Relaxed structures from a DFT study of Ni at the coincidence interface of Rh(111) with N-terminated TiN(111)

They can include metastable forms and reference structures, such as a clean host or a free molecule. Learned potentials proposed many of the starting structures, and made any amorphous part.

A slab (N52NiRh95Ti39, net moment 6.5 μB), relaxed in r2SCAN with the first 42 atoms held:
187
Lattice="10.7495 0 0 -5.3747 9.3093 0 0 0 32.72" pbc="T T F"
Ti 4.55 0.288 12.48
Ti 7.422 0.958 12.477
Ti -0.469 1.658 12.48
Ti 2.421 2.4 12.529
Ti 5.373 3.112 12.477
Ti 8.263 3.81 12.477
Ti 0.378 4.551 12.488
Ti 3.299 5.223 12.488
Ti 6.228 5.936 12.48
Ti -1.627 6.724 12.529
Ti 1.257 7.416 12.488
Ti 4.141 8.067 12.529
Ti -3.73 8.833 12.622
N 0.759 2.892 13.415
N 3.698 3.566 13.418
N -1.256 5.034 13.418
N 1.645 5.73 13.367
N 4.545 6.382 13.415
N -0.37 7.916 13.415
N 2.493 8.59 13.418
N 2.907 0.768 13.537
N 5.789 1.435 13.547
N 8.667 2.158 13.547
N 6.601 4.289 13.547
N -3.284 7.118 13.537
N 5.31 9.304 13.537
Rh 4.339 1.011 15.246
Rh 9.76 1.114 15.246
Rh 6.96 5.757 15.246
Rh 1.761 1.071 15.317
Rh 6.95 1.084 15.296
Rh 8.39 3.339 15.296
Rh 0.394 3.373 15.324
Rh 3.078 3.438 15.32
Rh 5.717 3.459 15.296
Rh -1.057 5.635 15.32
Rh 1.645 5.73 15.347
Rh 4.311 5.826 15.324
Rh -2.448 7.959 15.317
Rh 0.228 7.992 15.324
Rh 2.913 8.118 15.32
Rh 5.621 8.16 15.317
N 2.882 0.715 6.518
N 5.776 1.432 6.506
N 8.675 2.147 6.506
N 0.817 2.861 6.508
N 3.71 3.578 6.507
N 6.606 4.3 6.506
N -1.252 5.016 6.507
N 1.645 5.73 6.5
N 4.543 6.447 6.508
N -3.317 7.166 6.518
N -0.426 7.881 6.507
N 2.475 8.595 6.507
N 5.369 9.308 6.518
Ti 9.091 0.479 7.276
Ti 1.231 1.195 7.286
Ti 4.124 1.907 7.276
Ti 7.019 2.627 7.264
Ti -0.836 3.346 7.268
Ti 2.056 4.058 7.265
Ti 4.949 4.774 7.268
Ti -2.906 5.494 7.276
Ti -0.009 6.209 7.265
Ti 2.886 6.922 7.265
Ti 5.779 7.639 7.286
Ti -2.076 8.355 7.286
Ti 0.82 9.07 7.268
N 4.533 0.239 8.817
N 7.434 0.954 8.805
N -0.42 1.667 8.817
N 2.467 2.383 8.817
N 5.364 3.104 8.805
N 8.26 3.822 8.805
N 0.405 4.534 8.805
N 3.3 5.255 8.805
N 6.195 5.973 8.817
N -1.664 6.691 8.817
N 1.228 7.401 8.805
N 4.131 8.115 8.817
N -3.73 8.833 8.833
Ti 5.792 1.431 9.93
Ti 8.669 2.162 9.93
Ti 0.806 2.868 9.93
Ti 3.71 3.556 9.934
Ti 6.597 4.288 9.93
Ti -1.271 5.028 9.934
Ti 1.644 5.729 9.909
Ti 4.541 6.434 9.93
Ti -0.414 7.887 9.93
Ti 2.494 8.605 9.934
Ti 10.748 0 9.969
Ti 2.88 0.711 9.969
Ti -3.319 7.17 9.968
N -0.843 3.338 11.146
N 2.056 4.056 11.124
N 4.96 4.772 11.145
N -0.011 6.21 11.125
N 2.889 6.923 11.124
N 0.817 9.08 11.145
N 9.082 0.483 11.16
N 1.233 1.186 11.186
N 4.132 1.912 11.16
N 7.019 2.627 11.16
N -2.906 5.486 11.16
N 5.786 7.645 11.185
N -2.084 8.358 11.185
Rh 0.305 0.335 17.489
Rh 3.019 0.279 17.483
Rh 5.675 0.285 17.486
Rh 8.349 0.323 17.487
Rh -1.029 2.632 17.486
Rh 1.681 2.632 17.503
Rh 4.357 2.627 17.492
Rh 7.022 2.625 17.515
Rh -2.397 4.929 17.487
Rh 0.307 4.947 17.507
Rh 2.99 4.963 17.507
Rh 5.665 4.966 17.491
Rh -1.056 7.247 17.503
Rh -3.761 7.266 17.483
Rh 1.637 7.28 17.506
Rh 4.31 7.312 17.503
Rh 0.302 1.843 19.681
Rh 2.988 1.845 19.688
Rh 5.675 1.85 19.677
Rh 8.365 1.85 19.68
Rh -1.046 4.176 19.682
Rh 1.644 4.173 19.693
Rh 4.333 4.177 19.681
Rh 7.018 4.179 19.677
Rh -2.392 6.507 19.686
Rh 0.296 6.507 19.692
Rh 2.991 6.509 19.693
Rh 5.678 6.51 19.678
Rh -3.733 8.833 19.683
Rh -1.049 8.834 19.677
Rh 1.645 8.835 19.682
Rh 4.337 8.837 19.691
Rh 1.638 1.071 21.904
Rh 4.333 1.072 21.884
Rh 7.023 1.076 21.888
Rh 9.714 1.075 21.902
Rh 0.299 3.398 21.886
Rh 2.989 3.399 21.887
Rh 5.676 3.399 21.888
Rh 8.361 3.402 21.888
Rh -1.044 5.729 21.887
Rh 1.645 5.729 21.888
Rh 4.331 5.727 21.883
Rh 7.015 5.73 21.884
Rh -2.392 8.06 21.89
Rh 0.305 8.056 21.884
Rh 2.995 8.062 21.89
Rh 5.675 8.065 21.904
Ni 0.3 0.299 24.078
Rh 2.98 0.298 24.064
Rh 5.675 0.297 24.062
Rh 8.371 0.3 24.064
Rh -1.042 2.624 24.064
Rh 1.639 2.62 24.064
Rh 4.33 2.623 24.059
Rh 7.017 2.626 24.06
Rh -2.39 4.956 24.064
Rh 0.297 4.954 24.073
Rh 2.985 4.952 24.066
Rh 5.672 4.952 24.058
Rh -3.737 7.286 24.065
Rh -1.046 7.282 24.069
Rh 1.646 7.282 24.073
Rh 4.334 7.284 24.064
Rh 0.301 1.826 26.177
Rh 2.991 1.851 26.21
Rh 5.677 1.851 26.216
Rh 8.361 1.851 26.212
Rh -1.043 4.174 26.22
Rh 1.644 4.173 26.218
Rh 4.333 4.177 26.216
Rh 7.02 4.176 26.216
Rh -2.39 6.506 26.218
Rh 0.301 6.505 26.221
Rh 2.991 6.507 26.218
Rh 5.676 6.502 26.211
Rh -3.751 8.844 26.178
Rh -1.044 8.834 26.218
Rh 1.649 8.834 26.219
Rh 4.353 8.845 26.177

A slab (N52NiRh95Ti39, net moment 7.1 μB), relaxed in r2SCAN with the first 42 atoms held:
187
Lattice="10.7495 0 0 -5.3747 9.3093 0 0 0 32.72" pbc="T T F"
Ti 4.55 0.288 12.48
Ti 7.422 0.958 12.477
Ti -0.469 1.658 12.48
Ti 2.421 2.4 12.529
Ti 5.373 3.112 12.477
Ti 8.263 3.81 12.477
Ti 0.378 4.551 12.488
Ti 3.299 5.223 12.488
Ti 6.228 5.936 12.48
Ti -1.627 6.724 12.529
Ti 1.257 7.416 12.488
Ti 4.141 8.067 12.529
Ti -3.73 8.833 12.622
N 0.759 2.892 13.415
N 3.698 3.566 13.418
N -1.256 5.034 13.418
N 1.645 5.73 13.367
N 4.545 6.382 13.415
N -0.37 7.916 13.415
N 2.493 8.59 13.418
N 2.907 0.768 13.537
N 5.789 1.435 13.547
N 8.667 2.158 13.547
N 6.601 4.289 13.547
N -3.284 7.118 13.537
N 5.31 9.304 13.537
Rh 4.339 1.011 15.246
Rh 9.76 1.114 15.246
Rh 6.96 5.757 15.246
Rh 1.761 1.071 15.317
Rh 6.95 1.084 15.296
Rh 8.39 3.339 15.296
Rh 0.394 3.373 15.324
Rh 3.078 3.438 15.32
Rh 5.717 3.459 15.296
Rh -1.057 5.635 15.32
Rh 1.645 5.73 15.347
Rh 4.311 5.826 15.324
Rh -2.448 7.959 15.317
Rh 0.228 7.992 15.324
Rh 2.913 8.118 15.32
Rh 5.621 8.16 15.317
N 2.881 0.715 6.518
N 5.776 1.432 6.506
N 8.675 2.147 6.506
N 0.817 2.861 6.507
N 3.71 3.578 6.506
N 6.606 4.3 6.506
N -1.252 5.016 6.507
N 1.644 5.73 6.5
N 4.543 6.447 6.507
N -3.317 7.166 6.518
N -0.426 7.881 6.507
N 2.475 8.595 6.507
N 5.369 9.308 6.518
Ti 9.09 0.479 7.276
Ti 1.231 1.195 7.286
Ti 4.124 1.906 7.276
Ti 7.019 2.626 7.264
Ti -0.836 3.346 7.268
Ti 2.056 4.058 7.264
Ti 4.949 4.774 7.268
Ti -2.906 5.494 7.276
Ti -0.009 6.209 7.265
Ti 2.886 6.922 7.264
Ti 5.779 7.639 7.286
Ti -2.076 8.355 7.286
Ti 0.82 9.069 7.268
N 4.533 0.239 8.817
N 7.434 0.954 8.805
N -0.42 1.667 8.817
N 2.467 2.383 8.817
N 5.364 3.104 8.805
N 8.26 3.822 8.805
N 0.405 4.534 8.805
N 3.3 5.255 8.805
N 6.195 5.973 8.817
N -1.664 6.691 8.817
N 1.228 7.401 8.805
N 4.131 8.115 8.817
N -3.73 8.833 8.833
Ti 5.792 1.431 9.93
Ti 8.668 2.162 9.93
Ti 0.806 2.869 9.93
Ti 3.71 3.556 9.933
Ti 6.597 4.288 9.93
Ti -1.271 5.028 9.933
Ti 1.644 5.729 9.909
Ti 4.541 6.435 9.93
Ti -0.414 7.887 9.93
Ti 2.494 8.605 9.934
Ti 10.748 0 9.969
Ti 2.88 0.711 9.969
Ti -3.319 7.17 9.968
N -0.843 3.338 11.146
N 2.056 4.056 11.125
N 4.96 4.772 11.145
N -0.011 6.21 11.125
N 2.889 6.924 11.124
N 0.817 9.08 11.146
N 9.082 0.483 11.16
N 1.233 1.186 11.186
N 4.132 1.912 11.16
N 7.019 2.627 11.16
N -2.906 5.485 11.16
N 5.786 7.645 11.185
N -2.085 8.358 11.185
Rh 0.305 0.334 17.485
Rh 3.018 0.278 17.485
Rh 5.675 0.286 17.487
Rh 8.349 0.322 17.488
Rh -1.03 2.632 17.487
Rh 1.681 2.632 17.503
Rh 4.36 2.629 17.487
Rh 7.02 2.626 17.511
Rh -2.399 4.929 17.487
Rh 0.308 4.947 17.507
Rh 2.991 4.963 17.507
Rh 5.666 4.963 17.487
Rh -1.057 7.247 17.504
Rh -3.761 7.266 17.491
Rh 1.636 7.28 17.506
Rh 4.312 7.311 17.504
Rh 0.301 1.846 19.676
Rh 2.99 1.846 19.685
Rh 5.675 1.849 19.678
Rh 8.364 1.85 19.678
Rh -1.045 4.177 19.681
Rh 1.645 4.174 19.696
Rh 4.333 4.175 19.681
Rh 7.018 4.178 19.678
Rh -2.39 6.505 19.694
Rh 0.298 6.507 19.692
Rh 2.99 6.508 19.692
Rh 5.678 6.508 19.684
Rh -3.731 8.834 19.687
Rh -1.048 8.834 19.678
Rh 1.644 8.835 19.683
Rh 4.334 8.836 19.688
Rh 1.645 1.072 21.884
Rh 4.334 1.072 21.886
Rh 7.022 1.076 21.891
Rh 9.709 1.078 21.887
Rh 0.3 3.405 21.885
Rh 2.99 3.4 21.889
Rh 5.676 3.4 21.89
Rh 8.362 3.403 21.89
Rh -1.047 5.73 21.883
Rh 1.645 5.729 21.89
Rh 4.333 5.727 21.88
Rh 7.016 5.727 21.892
Rh -2.385 8.056 21.895
Rh 0.304 8.055 21.886
Rh 2.989 8.057 21.889
Rh 5.674 8.056 21.895
Rh 0.304 0.303 24.07
Rh 2.984 0.3 24.07
Rh 5.674 0.296 24.067
Rh 8.367 0.298 24.068
Rh -1.04 2.63 24.066
Rh 1.642 2.636 24.074
Rh 4.326 2.624 24.067
Rh 7.018 2.628 24.069
Rh 0.309 4.949 24.078
Rh 2.975 4.944 24.079
Rh -2.386 4.957 24.07
Rh 5.667 4.954 24.069
Rh -3.734 7.281 24.077
Rh -1.043 7.277 24.069
Rh 1.645 7.277 24.071
Rh 4.33 7.275 24.07
Rh 0.307 1.865 26.217
Rh 2.985 1.863 26.217
Rh 5.675 1.852 26.221
Rh 8.366 1.852 26.222
Rh -1.027 4.174 26.218
Ni 1.648 4.177 26.204
Rh 4.319 4.174 26.218
Rh 7.021 4.175 26.224
Rh -2.381 6.501 26.225
Rh 0.311 6.493 26.217
Rh 2.98 6.493 26.218
Rh 5.671 6.5 26.226
Rh -3.729 8.838 26.226
Rh -1.04 8.833 26.222
Rh 1.646 8.83 26.222
Rh 4.332 8.834 26.223
